## hydroxyl-covered monoclinic HfO2(-111) with OH densities of 2.3 nm⁻² (terminal) and 2.3 nm⁻² (bridging), C atom (bonded to H, C and N; one of 2 alike) of intact adsorbed 1,3-dimethylimidazol-2-ylidene, 0.76 nm⁻² coverage
r2SCAN on r2SCAN+rVV10 geometries results
ground-state Bader charge of C: 0.48 e
Bader charge on C in the core-hole state, including the charge of the hole: -0.80 e
screening electrons gained by the adsorbate with the core hole (Bader count, which overstates charge transfer): 0.13

## 4H-CSi (space group #186), N interstitial, 4H phase, q = +1, C lattice site with 4 C–Si distances of 1.88–1.90 Å
r²SCAN results
Bader effective charge of an individual C atom at a distance of 1.3 Å from the defect center: -0.57 e
Bader effective charge of an individual Si atom at a distance of 1.7 Å from the defect center: 2.81 e
Bader effective charge of an individual Si atom at a distance of 1.8 Å from the defect center: 2.81 e
Bader effective charge of an individual C atom at a distance of 2.6 Å from the defect center: -2.72 e
mean QTAIM charge q(Si) of 2 atoms 2.6 Å from the centre of the defect: 2.75 e
mean QTAIM charge q(C) of 2 atoms 2.7 Å from the centre of the defect: -2.73 e

## p(2×2) asymmetric-dimer reconstruction of clean Si(100), C atom (in C5H7O; bonded to 2 C, and to Si of the surface) of reacted acetylacetone (enol) (split into C5H7O (on Si) and OH (on Si)), 0.85 nm⁻² coverage
r2SCAN on r2SCAN+rVV10 geometries results
remark: other products may be lower
ground-state Bader charge of C: -0.71 e

## β-Si3N4 (0001) with surface densities of 6.0 nm⁻² for NH2 and 6.0 nm⁻² for NH, C atom (in C9H21O3Ti; bonded to 3 H and C; one of 6 alike) of the adsorbed product of the step N-H* + Ti(OiPr)4 → N-Ti(OiPr)3* + iPrOH, 0.67 nm⁻² coverage
r2SCAN on r2SCAN+rVV10 geometries results
remark: the product may have lower forms
ground-state Bader charge of C: -0.01 e
Bader charge on C in the core-hole state, including the charge of the hole: -1.11 e
screening electrons gained by the adsorbate with the core hole (Bader count, which overstates charge transfer): 0.11
initial-state C 1s CLS range over like atoms (max − min): 0.07 eV

## amorphous SiO2 with 4.1 OH per nm², C atom (in C12H31MoN4; bonded to 3 H and N; one of 4 alike) of reacted Mo(NtBu)2(NMe2)2 (turned into C12H31MoN4 (with H from the slab, on O)), coverage 0.34 per nm²
r2SCAN on r2SCAN+rVV10 geometries results
remark: one small patch, and a learned potential made the glass; the surface is metastable, as it has a lower form; other products may be lower
ground-state Bader charge of C: 0.33 e
Bader charge on C in the core-hole state, including the charge of the hole: -0.75 e
screening electrons gained by the adsorbate with the core hole (Bader count, which overstates charge transfer): 0.07
initial-state C 1s CLS range over like atoms (max − min): 0.37 eV

## 0.25 ML O(hcp)/Ru(0001)-(2×2), C atom (bonded to 3 H and Si; C-Si 1.87 Å; one of 3 alike) of intact adsorbed SiMe4, 0.99 nm⁻² coverage
r2SCAN on r2SCAN+rVV10 geometries results
ground-state Bader charge of C: -0.70 e
initial-state C 1s CLS range over like atoms (max − min): 0.11 eV

## bare CoSi2(111) slab whose topmost trilayer is Si–Co–Si, C atom (bonded to O and W, and to 2 Si and Co of the surface) of intact adsorbed W(CO)6, 0.91 nm⁻² coverage
r2SCAN on r2SCAN+rVV10 geometries results
remark: partly dissociated, with a bond stretched by over 18%; at best metastable, as a reacted form is lower
ground-state Bader charge of C: -0.55 e
Bader charge on C in the core-hole state, including the charge of the hole: -0.94 e
screening electrons gained by the adsorbate with the core hole (Bader count, which overstates charge transfer): 0.98

## bare Si0.5Ge0.5(100), with buckled dimers (p(2×2)), C atom (bonded to 2 O and C) of intact adsorbed acetic acid, coverage 0.82 per nm²
r2SCAN on r2SCAN+rVV10 geometries results
remark: one random arrangement of the alloy; less sure, as electrons probably drifted into a level that the hole pulls down
Bader charge on C in the core-hole state, including the charge of the hole: 0.35 e
screening electrons gained by the adsorbate with the core hole (Bader count, which overstates charge transfer): 0.82

## gaseous isobutene, C atom (bonded to 2 H and C), isolated gas-phase molecule
r2SCAN on r2SCAN+rVV10 geometries results
ground-state Bader charge of C: 0.12 e
Bader charge on C in the core-hole state, including the charge of the hole: -1.22 e

## gaseous bis(N,N'-diisopropylacetamidinato)magnesium (Mg(iPr-amd)2), C atom (bonded to 2 N and C; one of 2 alike), isolated gas-phase molecule
r2SCAN on r2SCAN+rVV10 geometries results
ground-state Bader charge of C: 1.20 e
Bader charge on C in the core-hole state, including the charge of the hole: -0.20 e

## bare, unpassivated (001) surface of the C54 polymorph of TiSi2, C atom (in C3H9Si; bonded to 3 H and Si, and to Ti of the surface) of reacted SiHMe3 (split into C3H9Si (on Si and Ti) and H (on Si and Ti)), 0.64 nm⁻² coverage
r2SCAN on r2SCAN+rVV10 geometries results
remark: the thin slab distorts; the surface is metastable, as it has a lower form; other products may be lower
ground-state Bader charge of C: -0.84 e
Bader charge on C in the core-hole state, including the charge of the hole: -1.46 e
screening electrons gained by the adsorbate with the core hole (Bader count, which overstates charge transfer): 0.61

## clean Cu(111), C atom (in CCl2; bonded to 2 Cl) of reacted CCl4 (split into CCl2 (on Cu) and 2 × Cl (on Cu)), 1.14 nm⁻² coverage
r2SCAN on r2SCAN+rVV10 geometries results
remark: other products may be lower
ground-state Bader charge of C: 0.24 e
Bader charge on C in the core-hole state, including the charge of the hole: -0.37 e
screening electrons gained by the adsorbate with the core hole (Bader count, which overstates charge transfer): 1.19

## bare W(110), C atom (in C2H4O; bonded to O and C, and to 3 W of the surface) of reacted acetic acid (split into C2H4O (on W) and O (on W)), coverage 0.88 per nm²
r2SCAN on r2SCAN+rVV10 geometries results
remark: other products may be lower
ground-state Bader charge of C: -0.26 e
Bader charge on C in the core-hole state, including the charge of the hole: -0.79 e
screening electrons gained by the adsorbate with the core hole (Bader count, which overstates charge transfer): 0.90

## bare Ir(111), C atom (bonded to H, 2 C and Ir; one of 6 alike) of intact adsorbed (1,3-cyclohexadiene)(methylcyclopentadienyl)iridium, coverage 0.98 per nm²
r2SCAN on r2SCAN+rVV10 geometries results
remark: partly dissociated, with a bond stretched by over 18%
ground-state Bader charge of C: -0.08 e
Bader charge on C in the core-hole state, including the charge of the hole: -1.13 e
screening electrons gained by the adsorbate with the core hole (Bader count, which overstates charge transfer): 0.85
initial-state C 1s CLS range over like atoms (max − min): 0.37 eV

## hydroxylated wurtzite ZnO(0001), with 5.6 bridging OH per nm², C atom (in C2H5O3Zn; bonded to 2 H, O and C) of the adsorbed product of the step O-ZnEt* + O3 → O-Zn(CH2CH2-OOOH)* (earlier: ZnEt2 binds at O-H and loses Et as C2H6), coverage 0.92 per nm²
r2SCAN on r2SCAN+rVV10 geometries results
remark: the slab has an unscreened polarization field; the product may have lower forms
ground-state Bader charge of C: 0.45 e
Bader charge on C in the core-hole state, including the charge of the hole: -0.61 e
screening electrons gained by the adsorbate with the core hole (Bader count, which overstates charge transfer): 0.17

## hydroxyl-terminated α-Al2O3(0001) at a bridging OH coverage of 15.3 nm⁻², C atom (bonded to 2 H, O and C; one of 4 alike) of intact adsorbed Hf(OEt)4, 0.73 nm⁻² coverage
r2SCAN on r2SCAN+rVV10 geometries results
ground-state Bader charge of C: 0.54 e
Bader charge on C in the core-hole state, including the charge of the hole: -0.53 e
screening electrons gained by the adsorbate with the core hole (Bader count, which overstates charge transfer): 0.08
initial-state C 1s CLS range over like atoms (max − min): 0.25 eV

## 2H-MoS2 (space group #194), C replacing S, 2H polytype, at the measured lattice, charge 0, atom: C with 3 Mo at 2.01 to 2.02 Å and 1 S at 2.54 Å, part of the defect
r²SCAN results
ground-state Bader charge of C: -0.85 e

## gaseous (1,3-cyclohexadiene)(methylcyclopentadienyl)iridium (Ir(MeCp)(chd)), C atom (bonded to 3 H and C), isolated gas-phase molecule
r2SCAN on r2SCAN+rVV10 geometries results
ground-state Bader charge of C: 0.03 e
Bader charge on C in the core-hole state, including the charge of the hole: -1.13 e

## clean Mo(110), C atom (bonded to H and 2 C, and to Mo of the surface; one of 2 alike) of intact adsorbed HfCp2Me2, 0.89 nm⁻² coverage
r2SCAN on r2SCAN+rVV10 geometries results
remark: partly dissociated, with a bond stretched by over 18%; at best metastable, as a reacted form is lower
ground-state Bader charge of C: -0.15 e
Bader charge on C in the core-hole state, including the charge of the hole: -1.28 e
screening electrons gained by the adsorbate with the core hole (Bader count, which overstates charge transfer): 0.80
initial-state C 1s CLS range over like atoms (max − min): 0.08 eV

## gaseous isopropoxodimethylgallium (GaMe2(OiPr)), C atom (bonded to 3 H and Ga; one of 2 alike), isolated gas-phase molecule
r2SCAN on r2SCAN+rVV10 geometries results
ground-state Bader charge of C: -0.43 e
Bader charge on C in the core-hole state, including the charge of the hole: -1.22 e
initial-state C 1s CLS range over like atoms (max − min): 0.14 eV

## pristine surface of amorphous InGaZnO4, C atom (in C2H5; bonded to 3 H and C) of reacted InEt3 (split into C4H10In (on O) and C2H5 (on In)), 0.86 nm⁻² coverage
r2SCAN on r2SCAN+rVV10 geometries results
remark: one small patch, and a learned potential made the glass; other products may be lower
ground-state Bader charge of C: 0.04 e
Bader charge on C in the core-hole state, including the charge of the hole: -1.09 e
screening electrons gained by the adsorbate with the core hole (Bader count, which overstates charge transfer): 0.22

## clean (10-10) surface of AlN, C atom (in C2H5S; bonded to 2 H, C and S) of reacted EtSH (split into C2H5S (on Al) and H (on N)), 1.08 nm⁻² coverage
r2SCAN on r2SCAN+rVV10 geometries results
remark: other products may be lower
ground-state Bader charge of C: -0.09 e
Bader charge on C in the core-hole state, including the charge of the hole: -1.06 e
screening electrons gained by the adsorbate with the core hole (Bader count, which overstates charge transfer): 0.19

## hydroxylated MgO(111) surface with 13.1 bridging OH groups per nm², C atom (in C2H5S, which has no bond to the surface; bonded to 2 H, C and S) of the adsorbed product of the step OH* + EtSH → SEt* + H2O, 1.09 nm⁻² coverage
r2SCAN on r2SCAN+rVV10 geometries results
remark: the product may have lower forms
ground-state Bader charge of C: -0.03 e
Bader charge on C in the core-hole state, including the charge of the hole: -1.05 e
screening electrons gained by the adsorbate with the core hole (Bader count, which overstates charge transfer): 0.15

## p(2×2) asymmetric-dimer reconstruction of clean Ge(100), C atom (bonded to H and 2 O) of intact adsorbed HCOOH, 0.78 nm⁻² coverage
r2SCAN on r2SCAN+rVV10 geometries results
ground-state Bader charge of C: 1.62 e

## clean Rh(111), C atom (in CH3; bonded to 3 H, and to 3 Rh of the surface) of the adsorbed product of the step InMe3 → InMe2* + Me*, 1.01 nm⁻² coverage
r2SCAN on r2SCAN+rVV10 geometries results
remark: the product may have lower forms
ground-state Bader charge of C: -0.38 e
Bader charge on C in the core-hole state, including the charge of the hole: -1.17 e
screening electrons gained by the adsorbate with the core hole (Bader count, which overstates charge transfer): 0.75

## (-111)-oriented monoclinic ZrO2 after surface hydroxylation (4.5 × 10¹⁴ OH/cm² in bridging sites), C atom (in C5H9O2; bonded to 2 O and C) of reacted tBuCOOH (split into C5H9O2 (on Zr) and H (on O)), 0.75 nm⁻² coverage
r2SCAN on r2SCAN+rVV10 geometries results
remark: other products may be lower; less sure, as electrons probably drifted into a level that the hole pulls down
Bader charge on C in the core-hole state, including the charge of the hole: 0.48 e
screening electrons gained by the adsorbate with the core hole (Bader count, which overstates charge transfer): 0.23

## clean (100) surface of TiN, C atom (in C9H17HfN2; bonded to H, 2 C and Hf; one of 5 alike) of the adsorbed product of the step HfCp(NMe2)3 → Hf(C5H5)(NMe2)2* + NMe2*, 0.86 nm⁻² coverage
r2SCAN on r2SCAN+rVV10 geometries results
remark: the program warned about the relaxation's electronic state; the product may have lower forms
ground-state Bader charge of C: -0.23 e
Bader charge on C in the core-hole state, including the charge of the hole: -1.32 e
screening electrons gained by the adsorbate with the core hole (Bader count, which overstates charge transfer): 0.88
initial-state C 1s CLS range over like atoms (max − min): 0.09 eV

## bare, distorted (100) surface of cubic TaN, C atom (in C3H9Si; bonded to 3 H and Si; one of 3 alike) of reacted SiHMe3 (split into C3H9Si (on N) and H (on Ta)), 0.65 nm⁻² coverage
r2SCAN on r2SCAN+rVV10 geometries results
remark: the thin slab distorts; the surface is metastable, as it has a lower form; other products may be lower
ground-state Bader charge of C: -0.79 e
Bader charge on C in the core-hole state, including the charge of the hole: -1.45 e
screening electrons gained by the adsorbate with the core hole (Bader count, which overstates charge transfer): 0.36
initial-state C 1s CLS range over like atoms (max − min): 0.16 eV

## bare RuAl(110), C atom (bonded to 2 H, C and Ru; one of 2 alike) of intact adsorbed tricarbonyl(2,3-dimethylbutadiene)ruthenium, coverage 1.00 per nm²
r2SCAN on r2SCAN+rVV10 geometries results
remark: at best metastable, as a reacted form is lower
ground-state Bader charge of C: -0.11 e
Bader charge on C in the core-hole state, including the charge of the hole: -1.17 e
screening electrons gained by the adsorbate with the core hole (Bader count, which overstates charge transfer): 0.87

## gaseous (2,4-dimethylpentadienyl)(ethylcyclopentadienyl)ruthenium (Ru(EtCp)(dmpd)), C atom (bonded to 3 C and Ru; C-C 1.43 to 1.50 Å, C-Ru 2.15 Å; one of 2 alike), isolated molecule
r2SCAN on r2SCAN+rVV10 geometries results
ground-state Bader charge of C: -0.09 e
Bader charge on C in the core-hole state, including the charge of the hole: -1.19 e

## gaseous chlorodiethylaluminium (AlEt2Cl), C atom (bonded to 2 H, C and Al; one of 2 alike), isolated gas-phase molecule
r2SCAN on r2SCAN+rVV10 geometries results
ground-state Bader charge of C: -0.70 e
Bader charge on C in the core-hole state, including the charge of the hole: -1.34 e